Simulation summary

* the gas-phase reaction B(SiMe3)3 → B(SiMe3)2 + SiMe3: a collision-limit estimate on ωB97M-V//PBE0-D3(BJ) (remark: not checked against measurements) maximum possible log10 k∞ at 200 °C, k∞ in s⁻¹ -18.2, maximum possible log10 k∞ at 300 °C, k∞ in s⁻¹ -11.4, maximum possible log10 k∞ at 400 °C, k∞ in s⁻¹ -6.6
* the gas-phase reaction Ag(allyl) → Ag + allyl: a collision-limit estimate on ωB97M(2)//PBE0-D3(BJ) (remark: not checked against measurements) maximum possible log10 k∞ at 200 °C, k∞ in s⁻¹ 1.7, maximum possible log10 k∞ at 300 °C, k∞ in s⁻¹ 4.1, maximum possible log10 k∞ at 400 °C, k∞ in s⁻¹ 5.8
* gas-phase reaction ZnMe2(NHMe2) → ZnMe2 + HNMe2: a collision-limit estimate on ωB97M-V//PBE0-D3(BJ) (remark: not checked against measurements) maximum possible log10 k∞ at 200 °C, k∞ in s⁻¹ 12.8
* gas-phase reaction IrCp(C2H4)2 → Ir(C2H4)2 + Cp: a collision-limit estimate on PBE0-D3(BJ) (remark: not checked against measurements) maximum possible log10 k∞ at 200 °C, k∞ in s⁻¹ -18.6, maximum possible log10 k∞ at 300 °C, k∞ in s⁻¹ -11.8, maximum possible log10 k∞ at 400 °C, k∞ in s⁻¹ -7.1
* gas-phase reaction TaF4(SMe) → TaF4 + SMe: a collision-limit estimate on r2SCAN-D4//PBE0-D3(BJ) (remark: not checked against measurements) maximum possible log10 k∞ at 200 °C, k∞ in s⁻¹ -16.2, maximum possible log10 k∞ at 300 °C, k∞ in s⁻¹ -10.2, maximum possible log10 k∞ at 400 °C, k∞ in s⁻¹ -5.9
* gas-phase reaction LaCl3(NH2Me) → LaCl3 + MeNH2: a collision-limit estimate on CCSD(T)//PBE0-D3(BJ) (remark: not checked against measurements) maximum possible log10 k∞ at 200 °C, k∞ in s⁻¹ 3.4, maximum possible log10 k∞ at 300 °C, k∞ in s⁻¹ 6.0, maximum possible log10 k∞ at 400 °C, k∞ in s⁻¹ 7.8
* gas-phase reaction AlH2Et → AlH2 + Et: a collision-limit estimate on ωB97M-V//PBE0-D3(BJ) (remark: not checked against measurements) maximum possible log10 k∞ at 200 °C, k∞ in s⁻¹ -17.5, maximum possible log10 k∞ at 300 °C, k∞ in s⁻¹ -11.2, maximum possible log10 k∞ at 400 °C, k∞ in s⁻¹ -6.8
* gas-phase reaction Ti(MeCp)(NEt2)3 → Ti(MeCp)(NEt2)2 + NEt2: a collision-limit estimate on ωB97M-V//PBE0-D3(BJ) (remark: not checked against measurements) maximum possible log10 k∞ at 200 °C, k∞ in s⁻¹ -5.3, maximum possible log10 k∞ at 300 °C, k∞ in s⁻¹ -0.7, maximum possible log10 k∞ at 400 °C, k∞ in s⁻¹ 2.5
* gas-phase reaction TaO(OH)3 → TaO(OH)2 + OH: a collision-limit estimate on r2SCAN-D4//PBE0-D3(BJ) (remark: not checked against measurements) maximum possible log10 k∞ at 200 °C, k∞ in s⁻¹ -38.8, maximum possible log10 k∞ at 300 °C, k∞ in s⁻¹ -28.9, maximum possible log10 k∞ at 400 °C, k∞ in s⁻¹ -21.9
* gas-phase reaction Ni(MeCp)(allyl) → Ni(allyl) + MeCp: a collision-limit estimate on PBE0-D3(BJ) (remark: not checked against measurements) maximum possible log10 k∞ at 200 °C, k∞ in s⁻¹ -18.9, maximum possible log10 k∞ at 300 °C, k∞ in s⁻¹ -12.0, maximum possible log10 k∞ at 400 °C, k∞ in s⁻¹ -7.2
* gas-phase reaction AlMe2(NiPr2) → AlMe2 + NiPr2: a collision-limit estimate on ωB97M(2)//PBE0-D3(BJ) (remark: not checked against measurements) maximum possible log10 k∞ at 200 °C, k∞ in s⁻¹ -23.6, maximum possible log10 k∞ at 300 °C, k∞ in s⁻¹ -16.0, maximum possible log10 k∞ at 400 °C, k∞ in s⁻¹ -10.7
* gas-phase reaction BiMe2(NMe2) → BiMe2 + NMe2: a collision-limit estimate on r2SCAN-D4//PBE0-D3(BJ) (remark: not checked against measurements) maximum possible log10 k∞ at 200 °C, k∞ in s⁻¹ 1.5, maximum possible log10 k∞ at 300 °C, k∞ in s⁻¹ 4.5, maximum possible log10 k∞ at 400 °C, k∞ in s⁻¹ 6.7
* gas-phase reaction BI2 → BI + I: a collision-limit estimate on r2SCAN-D4//PBE0-D3(BJ) (remark: not checked against measurements) maximum possible log10 k∞ at 200 °C, k∞ in s⁻¹ -11.6, maximum possible log10 k∞ at 300 °C, k∞ in s⁻¹ -7.0, maximum possible log10 k∞ at 400 °C, k∞ in s⁻¹ -3.7
* gas-phase reaction Ge(dmap)2 → Ge(dmap) + dmap, dmap: 1-dimethylamino-2-propoxo: a collision-limit estimate on ωB97M(2)//PBE0-D3(BJ) (remark: not checked against measurements) maximum possible log10 k∞ at 200 °C, k∞ in s⁻¹ -23.7, maximum possible log10 k∞ at 300 °C, k∞ in s⁻¹ -15.8, maximum possible log10 k∞ at 400 °C, k∞ in s⁻¹ -10.2
* gas-phase reaction AsMe2(NHtBu) → AsMe2 + NHtBu: a collision-limit estimate on CCSD(T)//PBE0-D3(BJ) (remark: not checked against measurements) maximum possible log10 k∞ at 200 °C, k∞ in s⁻¹ -9.7, maximum possible log10 k∞ at 300 °C, k∞ in s⁻¹ -4.5, maximum possible log10 k∞ at 400 °C, k∞ in s⁻¹ -0.9
* the gas-phase reaction Zr(NMe2)3(Me-amd) → Zr(NMe2)3 + Me-amd, Me-amd: N,N'-dimethylacetamidinato: a collision-limit estimate on r2SCAN-D4//PBE0-D3(BJ) (remark: not checked against measurements) maximum possible log10 k∞ at 200 °C, k∞ in s⁻¹ -26.0, maximum possible log10 k∞ at 300 °C, k∞ in s⁻¹ -18.0, maximum possible log10 k∞ at 400 °C, k∞ in s⁻¹ -12.4